{"compound": "Al–O scission reaction between HBr and a water-solvated aluminum silicate cluster (Al(OH)2(H2O)-OSi(OH)3)", "system": "3 more waters included explicitly, 1 mol dm⁻³ etchant with its components already associated, metal first takes up the new ligand", "method": "ωB97M-V/SMD//B3LYP-D4", "remark": "this method missed its lab check; includes the metal's uptake of water; the metal may hold too few waters; forms with a further bridge, which can be much lower, were left out", "Gibbs energy of the reactant complex relative to the separated reactants (25 °C) [kJ/mol]": -41.5}
{"compound": "pristine Ru(10-10)", "system": "ordered monolayer of the amine C12H27N (R-NH2 → RNH2*, R = dodecyl), 4.36 molecules/nm², 1 per cell", "method": "optB88-vdW on rev-vdW-DF2 geometries", "remark": "not checked against measurements; noisy by about 0.05 eV", "work function of the uncoated surface [eV]": 5.05}
{"compound": "heterostructure of monolayer PtS2 on polar monolayer CuBiP2S6", "system": "√3×√3/1×1 supercell, twist angle 30°, polar layer strained to match, its polarization pointing away from PtS2, which is on its Cu-free side", "method": "optB86b-vdW", "remark": "not checked against measurements", "conduction band edge of PtS2 relative to the vacuum below the polar layer [eV]": -4.282}
{"compound": "InAl3As4", "space_group": "P-43m", "system": "Gd on In's site, an ordered alloy", "method": "HSE", "only stable charge [e]": 0.00}
{"compound": "thermal atomic layer deposition of copper on Cu(111) from copper acetylacetonate (Cu(acac)2) and H2O2", "system": "doses: 10 Pa for 2 s then 100 Pa for 10 s, with 5 s purges, acac: acetylacetonate", "method": "a mean-field microkinetic model on rev-vdW-DF2 (worse than guessing on published processes)", "remark": "this model missed its lab check; the precursor already loosens a ligand as it lands; the model has no sink for the precursor's carbon, so any that stays limits growth; saturation is unsure, as dense layers rebuild the surface; self-limited growth", "net Cu growth per cycle (300 °C) [atoms/nm²]": 9.6}
{"compound": "w-GaN with Ca at 18.8% of the metal sites and charge-balancing vacancies at 6.25% of the N sites", "system": "σ = 0, single SQS configuration, Ga39Ca9N45", "method": "r²SCAN+rVV10", "remark": "the same calculation in HSE06 missed its lab check", "calculated band gap (counting any defect levels) [eV]": 0.65}
{"compound": "a-In–Ga–Zn–O with cation ratio In:Ga:Zn = 1:3:6", "system": "O atom (neighbours Ga at 1.85 Å (which has 5 O), Zn at 1.93 Å (4 O), Ga at 1.96 Å (5 O)), quenched structure 5, no defects, broadening of 1 eV, energy axis shifted so the ZnO peak matches experiment", "method": "r²SCAN with half a core hole", "remark": "such values missed their lab check; a learned potential made the glass", "onset of the O K-edge absorption (where the cross-section reaches 0.25 Mb) [eV]": 531.94, "centroid of the O K-edge absorption (over 528 to 548 eV) [eV]": 539.39, "peak energy of the O K-edge absorption (1st of 3 peaks) [eV]": 534.9, "peak energy of the O K-edge absorption (2nd of 3 peaks) [eV]": 541.9, "peak energy of the O K-edge absorption (3rd of 3 peaks) [eV]": 546.8}
{"compound": "gas-phase dissociative ionization e⁻ + Fe(iPr-amd)2 → Fe(iPr-amd)⁺ + iPr-amd + 2 e⁻", "system": "iPr-amd: N,N'-diisopropylacetamidinato", "method": "r²SCAN-D4//ωB97X-D3(BJ)", "remark": "not checked against measurements", "thermochemical threshold energy at 0 K [eV]": 9.80}
{"compound": "a-In–Ga–Zn–O with cation ratio In:Ga:Zn = 2:1:2", "system": "O atom (neighbours Ga at 1.87 Å (which has 4 O), Zn at 2.04 Å (4 O), In at 2.14 Å (5 O), In at 2.38 Å (6 O)), quenched structure 5, no defects, broadening of 1 eV, energy axis shifted so the ZnO peak matches experiment", "method": "r²SCAN with a full core hole", "remark": "not checked against measurements; a learned potential made the glass", "peak cross-section of the O K-edge absorption (the only peak) [Mb]": 1.40}
{"compound": "reaction SiH2I2* → SiHI2* + H* on Si-terminated PtSi(011) (axes b < a < c) precovered with 10.1 F per nm²", "system": "slab area 1.58 × 10⁻¹⁴ cm² per cell", "method": "harmonic transition-state theory on rev-vdW-DF2", "remark": "this method missed its lab check on clean surfaces' barriers; the surface itself rearranges; the layer rearranges into a lower form than its reference; an adsorbed state may be short-lived; it may split as it lands; the layer has a lower arrangement that the search missed; counts from the reactant's rearranged layer; the top may be too high, as its layer is in a higher form than the reactant's; may include a further rebuilding of the surface", "log10 of the forward rate constant in s⁻¹ (200 °C)": 8.8, "log10 of the forward rate constant in s⁻¹ (300 °C)": 9.3, "log10 of the forward rate constant in s⁻¹ (400 °C)": 9.6}
{"compound": "bare rutile SnO2(110)", "system": "etch step CF4(g) → CF3 (on 1 O) + F (on 1 Sn) (CF4 breaking its C-F bond), 1.29 nm² cell", "method": "r²SCAN+rVV10", "remark": "sensitive to the slab's thickness", "change in the cell's outward dipole (with the products adsorbed, from the surface before the step) [e Å]": -0.19}
{"compound": "an extra Cl atom in amorphous W2C", "system": "in one cell, at the most stable site, with nearby atoms W 2.36, W 2.36, W 2.44, W 2.50, C 2.63, W 2.88 Å away", "method": "r²SCAN", "remark": "a most stable site has a host atom moved to another place, and a lower one may have been missed; a learned potential made the glass", "vibrational frequency of Cl in the fixed host (lowest of three modes) [cm⁻¹]": 294, "vibrational frequency of Cl in the fixed host (middle of three modes) [cm⁻¹]": 324, "vibrational frequency of Cl in the fixed host (highest of three modes) [cm⁻¹]": 378}